formula  space group  system  theory  remark  ΔE_f [eV]
GeSi₉C₄  Cm  neutral vacancy on the C sublattice (site 1 of 4), 42-atom cell, μ_i = μ_i(pure element)  PBEsol  -  0.72
Sb₂Se₃  -  neutral vacancy on the Sb sublattice (6-fold site) in a sheet, 30-site supercell, μ_Sb at the Sb-rich limit  PBEsol  -  2.56
Cu₂Cd₅  P6₃/mmc  neutral vacancy on the Cu sublattice (12-fold site), 28-site supercell, μ_Cd at the Cd-rich limit  vdW-DF  doubtful: it includes the strain energy of another functional's geometry  0.34
In₂CO  P3m1  neutral vacancy on the C sublattice, 36-atom cell, μ_i = μ_i(pure element)  PBE  -  -1.60
orthorhombic LiTiPO₅  -  neutral vacancy on the O sublattice (site 1 of 4), 32-atom cell, μ_i = μ_i(pure element)  MACE-MPA-0 (machine-learned potential)  -  5.11
SnSb₂Te₄  R3̄m  neutral vacancy on the Te sublattice (3-fold site), 28-atom cell, μ_i = μ_i(pure element)  MS2  doubtful: it includes the strain energy of another functional's geometry  1.66
BaC₂N₂S₂  C2/c  neutral vacancy on the C sublattice, 28-atom cell, μ_i = μ_i(pure element)  PBEsol  -  1.82
2H-WS₂  P6₃/mmc  neutral H at an interstitial site, 24-site supercell, μ_W at the W-rich limit  r2SCAN+D3(BJ)  -  1.83
Mo₂S₂SeTe  P3m1  neutral vacancy on the S sublattice (site 2 of 2), 24-atom cell, μ_i = μ_i(pure element)  PET-OMat-S+D3(BJ) (machine-learned potential)  -  3.51
AgAl  R3̄m  neutral Ag-on-Al antisite defect, 32-site supercell, μ_Ag at the Ag-rich limit  PBEsol  -  -0.23
Nb₃Cl₈  P3̄m1  neutral vacancy on the Cl sublattice (site 4 of 4), 44-site supercell, μ_Cl at the Cl-rich limit  PBE+D3(BJ)  -  4.21
BaAl₄  I4/mmm  neutral vacancy on the Al sublattice (5-fold site), +1.5% biaxial (001) strain, 25-atom supercell, Al-rich conditions  LDA  -  1.40